First-principles data

| Compound | Symmetry | lab value | Functional | Formation energy from the elements [eV per atom] |
|---|---|---|---|---|
| Bi2AuS3Cl | Cm | - | vdW-DF3-opt2 | -0.39 |
| K2Mn5Cl12 | C2/m | - | r2SCAN+U+rVV10 | -1.75 |
| Sb6O13 | Imm2 | Sb6O13 (Fd-3m): formation enthalpy = -2805.8 kJ/mol (298 K) | r2SCAN | -1.41 |
| Ra3CoO4 | R-3c | - | r2SCAN | -2.27 |